First-principles data

gaseous V(OiPr)3⁺, doublet, cation of: triisopropoxovanadium; ωB97X-D3(BJ); center–ligand internuclear distance R(V–O) 1.687 angstrom; smallest O–V–O bond angle 117 °; largest oxygen–vanadium–oxygen bond angle 118 °
gaseous VOCl3; PBE0-D3(BJ); coordination bond length V-O, central atom to ligand 1.538 angstrom; coordination bond length V-Cl, central atom to ligand 2.127 angstrom; IAO net atomic charge on the central vanadium atom 1.22 e; atoms-in-molecules (AIM) charge of the central V atom 2.04 e
gaseous VOBr2⁻, triplet, anion of: dibromooxovanadium; ωB97X-D3(BJ); internuclear separation R(V–O) 1.588 angstrom; center–ligand internuclear distance R(V–Br) 2.458 angstrom; angle Br-V-Br 119 °; θ(Br–V–O) 120 °
fifth transition state in the aqueous cleavage of the V-O bond of VO(OH)2-OVO(OH)2 (a cluster model of V2O5) by H2O2 (keeping its O-O bond), 3 further explicit waters, etchant at 1 mol/L, a path on which the metal first binds the new group; at this point: V-O breaks; B3LYP-D4/C-PCM; distance between the central V and the leaving O 2.886 angstrom; magnitude of the imaginary wavenumber 79 cm⁻¹